MoSeS (molybdenum sulfoselenide) (space group C2/m, #12), biaxially strained by +2% in the (100) plane by GFN1-xTB (tight binding) (remark: doubtful: it relaxed to a cell whose proportions differ from the given one's by over 8%) => harmonic mean of the directional hole effective masses 1.281 m_e, E_strain 7.825 meV atom⁻¹, mean in-plane stress (negative in compression) 3.184 GPa
Rb2N2O3Se2S (space group Pm, #6), biaxially strained by -0.8% in the (001) plane by PBEsol => maximum first-shell bond length around nitrogen 1.250 angstrom, (001) out-of-plane strain 0.324 %